{"formula": "SnBr2⁻ + Br dissociation channel of electron attachment to an isolated SnBr3 molecule", "xc": "ωB97M-V//ωB97X-D3(BJ)", "remark": "not checked against measurements", "thermodynamic energy threshold E_thr at 0 K [eV]": -0.36}
{"formula": "clean molybdenum (110) surface", "case": "full inhibitor layer of 1,3-dimethylimidazol-2-ylidene (bound by IMe → C5H7N2* + ½ H2), 1.54 nm² supercell, coverage of 2.6 molecules/nm²", "xc": "r2SCAN+rVV10", "workfunction [eV]": 2.35}
{"formula": "acetylacetone (enol) adsorbed on hydroxylated monoclinic HfO2(-111), with 2.3 terminal OH, 2.3 bridging OH and 2.3 H2O per nm²", "case": "coverage 0.76 × 10¹⁴ cm⁻², molecular state", "xc": "rev-vdW-DF2//r2SCAN+rVV10", "remark": "not checked against measurements; at best metastable, as a reacted form is lower in r2SCAN+rVV10", "adsorption energy, defined as E(adsorbate/surface) − E(surface) − E(free adsorbate) [eV]": -1.01}
{"formula": "amorphous Si3N4 with surface densities of 4.3 NH2 and 4.3 NH per nm²", "case": "reaction [C7H5O2]* + MoO2Cl2 → Cl* + [C7H5O2]MoO2Cl at a full inhibitor layer of benzoic acid (bound by PhCOOH + NH2* → C7H5O2* + NH3; 4.3 per nm²), less one molecule per cell,, surface cell area 1.16 nm², p = 10 Pa", "xc": "transition-state theory on r2SCAN+rVV10", "remark": "not checked against measurements; from a constrained structure, not a true saddle; its edge-sharing tetrahedra may be unusually reactive; one patch of a glass that a learned potential made; the slab has a lower form; the true top may be higher; with estimated vibrations", "log10 of the first-order pre-exponential factor for reaction of the adsorbed species in s⁻¹ at 400 °C": 12.0, "log10[k(400 °C)/s⁻¹] for the adsorbed precursor state reacting": 1.9}
{"formula": "cubic Sc2O3", "sg": "Ia-3", "case": "interstitial Cu", "xc": "r2SCAN with HSE06 band edges", "remark": "a lower state may be missing; less sure for a partly filled d or f shell; the host's gap may be too narrow", "(2+/3+) level relative to the valence band maximum [eV]": 0.81, "(2+/3+) level's depth below the conduction band minimum [eV]": 4.88, "(+/2+) level relative to the valence band maximum [eV]": 1.78, "(+/2+) level's depth below the conduction band minimum [eV]": 3.91}
{"formula": "SiMe3F adsorbed on bare TiN(100)", "case": "coverage 0.86 × 10¹⁴ cm⁻², molecular state", "xc": "vdW-DF2", "remark": "the same calculation in r2SCAN+rVV10 missed its lab check", "adsorption energy, defined as E(adsorbate/surface) − E(surface) − E(free adsorbate) [eV]": -0.59}
{"formula": "SiClOC(CH3)(CHC(CH3)(O))* → SiOC(CH3)(CHC(CH3)(O))* + Cl* on Si-terminated CoSi2(111)", "xc": "RPBE//rev-vdW-DF2", "intrinsic activation energy of the surface step, from the adsorbed reactant [eV]": 1.16}
{"formula": "clean Si(100)-p(2×2) with buckled dimers", "case": "surface Si atom (bonded to 3 Si, and to S of the adsorbate; 0.5 Å below the adsorbate-free surface's top heavy atom) beside intact adsorbed EtSH, coverage = 0.85/nm2", "xc": "HSE06 ΔSCF on r2SCAN+rVV10 geometries", "remark": "its lab check passed, but had no case like this; at best metastable, as a reacted form is lower", "Si 2p3/2 XPS peak position on a binding-energy scale zeroed at the adsorbate-free surface's vacuum level and calibrated with one measured line [eV]": 104.95, "Si 2p3/2 binding energy shift relative to the substrate peak [eV]": 0.66}
{"formula": "reaction IrO(cod)* → IrO* + cod* on Ir(111)", "case": "cod: 1,5-cyclooctadiene", "xc": "harmonic transition-state theory on RPBE//rev-vdW-DF2", "log₁₀ of the forward rate constant k_f (s⁻¹) at 200 °C": -1.3, "log₁₀ of the forward rate constant k_f (s⁻¹) at 300 °C": 1.5, "log₁₀ of the forward rate constant k_f (s⁻¹) at 400 °C": 3.5, "log₁₀(k_−1/s⁻¹), reverse step, per site with θ = 1 for each reacting adsorbate, T = 300 °C": 5.8}
{"formula": "initially bare amorphous Al2O3, after replacing 7.2 O per nm² by 2 Cl each", "case": "reaction O(surface) + 2 HCl(g) → 2 Cl(surface) + H2O(g), 1.11 nm² cell", "xc": "RPBE//r2SCAN+rVV10", "remark": "not checked against measurements; a rebuilt layer, which a real surface needn't reach; one patch of a glass that a learned potential made", "average reaction energy from zero to this coverage [eV]": -0.38, "ΔE_r averaged over the coverage interval starting at 5.4 nm⁻² and ending at this coverage [eV]": -0.13}
{"formula": "clean tungsten (110) surface", "case": "reaction Hf(OtBu)4 → C16H35HfO4* + H* (by C-H scission; Hf(OtBu)4 = tetrakis(tert-butoxo)hafnium) at a full inhibitor layer of bis(dimethylamino)dimethylsilane (bound by SiMe2(NMe2)2 → SiC4H12N* + C2H6N*; 1.3 per nm²), 1.48 nm² supercell", "xc": "optB88-vdW//r2SCAN+rVV10", "remark": "not checked against measurements; the inhibitors move aside, over an unknown barrier", "transition-state energy relative to the separated reactants [eV]": 0.58, "activation barrier relative to the adsorbed state [eV]": 1.75, "inhibitor-induced shift in transition-state energy (inhibited minus uninhibited surface, each at its best site) [eV]": 2.94, "reaction energy before product desorption, relative to the separated reactants [eV]": -0.18}
{"formula": "wurtzite ZnO(0001) film sandwiched between O-terminated RuO2(101) electrodes under short-circuit conditions", "case": "8 cation planes thick, rutile RuO2 strained to fit the film, abrupt single-domain model", "xc": "RPBE on r2SCAN+rVV10 geometries", "remark": "the same calculation in r2SCAN+rVV10 missed its lab check; carriers spilled into the film in r2SCAN+rVV10, so barriers and fields reflect a pinned band edge, not the interface; includes any change in the interface's bonding", "Δφ_Bn on switching P from pointing toward the electrode to pointing away from it [eV]": 1.13}
{"formula": "hydrogen-free a-SiOC containing 9 at.% carbon (Si42C10O64 cell)", "case": "one Ne atom, in the ring of 7 Si and 7 O forming one cell's limiting constriction, whose centre lies 2.28 Å from the nearest atom of the undistorted network, shortest contact 2.43 Å for Ne···O", "xc": "r2SCAN on r2SCAN+rVV10 geometries", "remark": "not checked against measurements; the glass is a bond-switching model", "permeation energy barrier ΔE_perm (top of the easiest pathway through the glass, with the free gas as zero) [eV]": 0.30, "E_TS − E_min for diffusion (TS: highest point of the easiest path through the glass, min: lowest-energy site) [eV]": 0.35}
{"formula": "O at the coincidence interface of Cu(111) with O-terminated α-Al2O3(0001)", "case": "Γ = 1/0.72 atoms/nm², 13:4 interface supercell, twisted by 13.9°, Al2O3 lattice strained -4.2% and -4.2%", "xc": "RPBE", "remark": "not checked against measurements; an idealized interface, with no sites tried inside the Al2O3; the host has moments that may be an artifact", "minimum segregation energy over all sites, relative to an interstitial site in bulk Cu (negative if bound) [eV]": -1.02}
{"formula": "hydrogenated amorphous silicon carbide (SiC:H) with 42% H (modelled as Si40C44H60)", "case": "one Ar atom, at one cell's lowest site, centred 2.85 Å from the nearest atom of the undisturbed glass, closest contact Ar to H 2.86 Å", "xc": "PBE0-D3(BJ) on r2SCAN+rVV10 geometries", "remark": "not checked against measurements; the glass is a bond-switching model", "energy of solution from the gas phase (negative if energetically favourable) [eV]": -0.27}
{"formula": "reaction TiBr4* + Si* → TiBr3* + SiBr* on Si/Ti-terminated C54-TiSi2(131) (axes a < b < c)", "xc": "rev-vdW-DF2", "remark": "this method puts whole depositions too far uphill", "reaction energy at infinite separation of the adsorbed species [eV]": 0.54}